{"compound": "Ge2SnPbC2", "space_group": "Imm2, #44", "system": "1/1 SL", "method": "AM05", "calculated bandgap energy [eV]": 0.00}
{"compound": "Au6CuPdIn2", "space_group": "P3m1, #156", "system": "2/2 SL", "method": "optB86b-vdW", "remark": "doubtful: it includes the strain energy of another functional's geometry", "heat of formation [eV atom⁻¹]": -0.02}
{"compound": "NbIr3", "space_group": "P6_3/mmc, #194", "method": "HSE06", "remark": "doubtful: it includes the strain energy of another functional's geometry", "heat of formation [eV atom⁻¹]": -0.80}
{"compound": "ordered Zr0.5Ti0.5O2", "space_group": "Pmma, #51", "system": "2/2 SL", "method": "HSE06", "avg. distance from Zr to its 6 NNs [angstrom]": 2.062}
{"compound": "Cu3AsS4", "space_group": "P-43m, #215", "method": "r2SCAN", "heat of formation [eV atom⁻¹]": -0.29, "measured": "Cu3AsS4 (enargite, Pmn21): formation enthalpy -179 kJ/mol (298.15 K)"}
{"compound": "HfSc2Cu", "space_group": "P4/mmm, #123", "method": "r2SCAN", "lattice parameter a [angstrom]": 3.170, "c-axis lattice parameter [angstrom]": 8.006, "calculated density [g/cm³]": 6.852, "average nearest-neighbour interatomic distance [angstrom]": 2.908, "avg. distance from Cu to its 12 NNs [angstrom]": 2.937}
{"compound": "ordered KZr0.5Ti0.5O3", "space_group": "Cm, #8", "system": "1/1 SL", "method": "HSE06", "avg. distance from Zr to its 6 NNs [angstrom]": 2.102, "avg. distance from Ti to its 6 NNs [angstrom]": 2.010}
{"compound": "YLuH2ClI3", "space_group": "P3m1, #156", "system": "1/1 SL", "method": "r²SCAN+D3(BJ)", "V/N [Å3/atom]": 24.2}